DFT results

According to DFT (r2SCAN), Ca₆Sc₂O₉ (P-3m1) has a crystallographic density Dx of 3.58 g/cm^3, an energy relative to the most stable decomposition products of 41 meV per atom and a cohesive energy per atom of 6.09 eV per atom.
At the DFT (r2SCAN) level, YCuSeS (P3m1) shows a crystallographic density Dx of 5.02 g/cm^3, an energy relative to the most stable decomposition products of 2 meV per atom and a cohesive energy per atom of 4.89 eV per atom.